Crystal & Symmetry & Theory & Remark & Result \\
\hline
trigonal K₂PbSnAs₂ & P3m1, #156 & r2SCAN meta-GGA & - & hole effective mass (harmonic mean over directions) 0.386 m_0 \\
TaRhPb & F-43m & DFT (PBEsol) & - & hole effective mass (harmonic mean over directions) 0.565 m_0; G_Hill 59.83 GPa; VRH-averaged elastic modulus E 160.6 GPa; C11 247.0 GPa; C12 130.1 GPa \\
Cd2AlBiO6 & R3 & r2SCAN meta-GGA & - & hole effective mass (harmonic mean over directions) 2.053 m_0 \\
tetragonal Cd₄SSe₂Te & P4̄m2, #115 & r2SCAN meta-GGA & - & hole effective mass (harmonic mean over directions) 0.255 m_0; G_Hill 15.21 GPa; VRH-averaged elastic modulus E 41.49 GPa; C11 77.80 GPa; C12 32.13 GPa \\
monoclinic As₄SOSe₄ & Cm, #8 & AK13 & - & hole effective mass (harmonic mean over directions) 1.037 m_0 \\
rhombohedral HgCd₄Se₂Te₃ & R3m, #160 & mBEEF & - & hole effective mass (harmonic mean over directions) 0.136 m_0 \\
monoclinic Ag₂ZnGeSe₃S & Cm, #8 & TASK & - & hole effective mass (harmonic mean over directions) 0.365 m_0 \\
orthorhombic Cu₂ZnSiS₂Se₂ & Fmm2, #42 & DFT-LDA & - & hole effective mass (harmonic mean over directions) 0.326 m_0 \\
monoclinic La₂YLuO₆ & P2₁/c, #14 & r2SCAN meta-GGA & - & hole effective mass (harmonic mean over directions) 1.155 m_0 \\
tetragonal YGaN₂ & P4̄m2, #115 & GLLB-SC & - & hole effective mass (harmonic mean over directions) 1.598 m_0 \\
tetragonal BeGaAlSe₄ & I4̄, #82 & DFT-LDA & - & hole effective mass (harmonic mean over directions) 0.376 m_0 \\
rhombohedral HfPt₂S₆ & R3̄, #148 & vdW-DF3-opt2 & - & hole effective mass (harmonic mean over directions) 1.294 m_0 \\
monoclinic Sr₂As₂O₂Te₂Se & C2/m, #12 & DFT (PBEsol) & - & hole effective mass (harmonic mean over directions) 0.259 m_0; G_Hill 26.02 GPa; VRH-averaged elastic modulus E 64.66 GPa; maximum zone-centre phonon frequency ω_max of the modelled cell 626.3 cm⁻¹; Voigt-Reuss-Hill Poisson ratio ν_VRH 0.243; longitudinal acoustic velocity (polycrystalline average) 3.731 km s⁻¹ \\
monoclinic Ca₅AsP₇ & Cm, #8 & r2SCAN meta-GGA & - & hole effective mass (harmonic mean over directions) 0.660 m_0; maximum zone-centre phonon frequency ω_max of the modelled cell 464.0 cm⁻¹; alloy formation enthalpy from the C2/m parent compounds Ca₅P₈ and Ca₅As₈ -2.397 meV per atom \\
cubic MgGeF₆ (magnesium hexafluorogermanate) & Fm3̄m, #225 & r2SCAN meta-GGA & doubtful & hole effective mass (harmonic mean over directions) 2.778 m_0 \\
rhombohedral Ca₄ZnSe₅ & R3̄m, #166 & OFR2 & - & hole effective mass (harmonic mean over directions) 0.457 m_0 \\